Computed values

compound, space group, system, method, remark, substitution energy [eV]
Sc4GeTe3, Cmmm, "germanium-site antimony, 1 out of 4", MACE-MPA-0 (machine-learned potential), -, 0.03
VB2, P-3m1, "Te substituting for B, 1 in 36", HSE06, -, 12.61
InGa4Al3Se8, P3m1, "Zn substituting for Al (site 1 of 3), 1 in 12", rVV10, -, 0.66
BaPd6Si4, P-6m2, "silicon-site gallium (8-fold site), 1 out of 12", PBEsol, -, -0.04
magnesium germanium arsenide (MgGeAs2), I-42d, "germanium-site molybdenum, 1 out of 8", HSE06, doubtful: it includes the strain energy of another functional's geometry, 1.80
Ti5Mo5Ge3Si3, Cm, "titanium-site manganese (next to 2 Ge, 2 Mo, 3 Si and 4 Ti), 1 out of 10", N12, doubtful: it includes the strain energy of another functional's geometry, 1.55
nickel cobaltite (NiCo2O4), I41/amd, "nickel-site aluminum, 1 out of 4", BEEF-vdW, doubtful: it includes the strain energy of another functional's geometry, -4.82
Sc6ZrS8, Fm-3m, "Cl substituting for S (6-fold site), 1 in 32", r2SCAN+D3(BJ)+SOC, doubtful, 1.40
Ta3Al2C, P4132, "aluminum-site thallium, 1 out of 16", HSE06, doubtful: it includes the strain energy of another functional's geometry, 2.05
YPd5Ga, P4/mmm, "Al substituting for Ga, 1 in 4", MACE-MPA-0 (machine-learned potential), -, -0.42
infinite-layer barium cuprate, -, "oxygen-site fluorine, 1 out of 16", SevenNet-l3i5 (machine-learned potential), -, -1.99
CaTiF6, Fm-3m, "O substituting for F, 1 in 24", r2SCAN, -, 4.28
PdCo2NiGe2, P3m1, "Mn substituting for Ni, 1 in 6", HSE06, doubtful: it includes the strain energy of another functional's geometry, 0.26
cubic Laves phase LaPt2, -, "platinum-site gold, 1 out of 16", PET-OMat-S (machine-learned potential), -, 0.83
WMoSe2Te2, Pmm2, "tellurium-site iodine (next to 3 W), 1 out of 8", HSE06+D3(BJ), doubtful: it includes the strain energy of another functional's geometry, 0.98
TiRhP, P31m, "phosphorus-site arsenic (next to 6 Rh and 3 Ti), 1 out of 9", r2SCAN+D3(BJ)-ATM, -, 0.89